rigid-ion Morse (force field) gives zinc metatitanate (ZnTiO₃) (C2/m) a volume of 11 Å³/atom.
DFT-PBEsol gives a (001) slab of Al₂Cu (Immm) (t_film = 16.6 Å) a work function of 4.2 eV.
DFT (LDA) gives the (11-20) surface of delta-WN (P-6m2) (8.5 Å film) a density of states within about 0.2 eV of the Fermi level of 0.535 states/eV per atom.
PET-OMAD-S (machine-learned potential) gives a (11-20) slab of AgAuCuSn (P3m1) (t_film = 6.3 Å) a surface energy of 0.8 J/m2.